DFT results

r2SCAN+U run on YNiNbO5 (No. 14) finished: total magnetic moment per atom = 0.00 Bohr magnetons per atom
r2SCAN run on ScNi2Si2 (No. 139) finished: total magnetic moment per atom = 0.00 Bohr magnetons per atom
r2SCAN run on La2Fe3Sn5 (No. 128) (remark: the magnetic order is undecided) finished: total magnetic moment per atom = 0.57 Bohr magnetons per atom
r2SCAN+rVV10 run on Si2Sb2Te (No. 13) finished: total magnetic moment per atom = 0.00 Bohr magnetons per atom
r2SCAN+U run on TiGeRuO6 (No. 14) finished: total magnetic moment per atom = 0.00 Bohr magnetons per atom
r2SCAN run on ErZrSbO5 (No. 13) (remark: 4f moments left out) finished: total magnetic moment per atom = 0.00 Bohr magnetons per atom
r2SCAN run on Na2ZnOF2 (No. 36) finished: total magnetic moment per atom = 0.00 Bohr magnetons per atom
r2SCAN+U run on NiCr2GeO6 (R3) finished: total magnetic moment per atom = 0.00 Bohr magnetons per atom
r2SCAN run on La3Ru7 (No. 174) finished: total magnetic moment per atom = 0.00 Bohr magnetons per atom
r2SCAN+rVV10 run on InSbTe2 (No. 166) finished: total magnetic moment per atom = 0.00 Bohr magnetons per atom
r2SCAN+rVV10 run on Mg2Fe2Se5 (C2) finished: total magnetic moment per atom = 0.00 Bohr magnetons per atom
r2SCAN run on Li5Cu14Au4As2Cl3 (No. 123) finished: total magnetic moment per atom = 0.00 Bohr magnetons per atom